Computed values

Crystal, Symmetry, Functional, Softest optical mode frequency at q = 0 (negative if unstable) [cm^-1]
AuNiHfTi, "P4mm, No. 99", SevenNet-l3i5 (machine-learned potential), 73.09